[HSE06] hexagonal Pt2Ni3Cu5 (No. 187): density of states within about 0.4 eV of the Fermi level = 0.445 states/eV per atom